Computed values

HgAg2 (P6/mmm) was studied in GGA-PBE, where its density of states N(E) averaged over approximately E_F ± 0.2 eV equals 0.320 states/eV per atom and its average Fermi velocity equals 11.88 10⁵ m/s.
Within GGA-PBE, AgScSe2 (P4/mmm) is found to have a density of states N(E) averaged over approximately E_F ± 0.2 eV of 0.338 states/eV per atom and an average Fermi velocity of 5.023 10⁵ m/s.
Ni2TiCoGe4 (Pm) (biaxially strained by +3% in the (100) plane) was studied in r²SCAN, where its density of states N(E) averaged over approximately E_F ± 0.2 eV equals 0.418 states/eV per atom.
W2TaN3 (R32) was studied in LDA, where its density of states N(E) averaged over approximately E_F ± 0.2 eV equals 0.453 states/eV per atom.
Within LAK, Sn2Pd3Sb2 (Cm) (using the Ni3Sn2Sb2 cell parameters) is found to have a density of states N(E) averaged over approximately E_F ± 0.2 eV of 0.289 states/eV per atom.
ZrNbCN (P4/mmm) (+3.6% biaxial strain in the (001) plane) was studied in LDA, where its density of states N(E) averaged over approximately E_F ± 0.2 eV equals 0.380 states/eV per atom and its average Fermi velocity equals 7.561 10⁵ m/s.
δ-WN (P-6m2) (biaxially strained by -0.5% in the (11-20) plane) was studied in GGA-PBE, where its density of states N(E) averaged over approximately E_F ± 0.2 eV equals 0.492 states/eV per atom, its average Fermi velocity equals 7.245 10⁵ m/s, its total energy per atom referenced to zero strain equals 1.321 meV per atom and its average in-plane stress (tensile positive) equals -4.147 GPa.
Cu2Mn2AsP (P4mm) was studied in r²SCAN (remark: not the ground state), where its density of states N(E) averaged over approximately E_F ± 0.2 eV equals 0.486 states/eV per atom, its near-E_F spin polarization equals 1.61 % and its highest spin moment of any atom equals 3.248 Bohr magnetons.
Within GGA-PBEsol, MnPtNi2 (Pmm2) (-2.4% biaxial strain in the (010) plane) is found to have a density of states N(E) averaged over approximately E_F ± 0.2 eV of 0.968 states/eV per atom, a near-E_F spin polarization of 2.17 % and a highest spin moment of any atom of 3.346 Bohr magnetons.
A sheet of TaSe2 (in-plane ε_xx = ε_yy = +1%) was studied in GGA-PBE, where its density of states N(E) averaged over approximately E_F ± 0.2 eV equals 0.856 states/eV per atom, its total energy per atom referenced to zero strain equals 2.724 meV per atom and its mean normal membrane stress (tension positive) equals 1.217 N/m.
Cr2WTaP4 (Amm2) (under 6 GPa pressure) was studied in rSCAN, where its density of states N(E) averaged over approximately E_F ± 0.2 eV equals 0.377 states/eV per atom.
SnCuAg (I4mm) (under 16 GPa pressure) was studied in LAK, where its density of states N(E) averaged over approximately E_F ± 0.2 eV equals 0.234 states/eV per atom and its average Fermi velocity equals 11.36 10⁵ m/s.
ordered Ta0.75Nb0.25C (C2/m) (biaxially strained by +2% in the (001) plane) was studied in WC, where its density of states N(E) averaged over approximately E_F ± 0.2 eV equals 0.352 states/eV per atom.
Within revPBE, AuInO (Cmme) is found to have a density of states N(E) averaged over approximately E_F ± 0.2 eV of 0.055 states/eV per atom.
NbHfN2 (P-6m2) was studied in r²SCAN, where its density of states N(E) averaged over approximately E_F ± 0.2 eV equals 0.416 states/eV per atom and its average Fermi velocity equals 3.456 10⁵ m/s.
Within rev-vdW-DF2, MoW2Ta2 (Fmm2) (-2.4% uniaxial strain parallel to [001]) is found to have a density of states N(E) averaged over approximately E_F ± 0.2 eV of 0.555 states/eV per atom, a total energy per atom referenced to zero strain of 8.391 meV per atom and a uniaxial stress σ (positive in tension) of -6.767 GPa.